First-principles data

TlSe-type TlInTe2; HSE06 with spin-orbit coupling where it matters, over all directions; electron effective mass 0.56 electron masses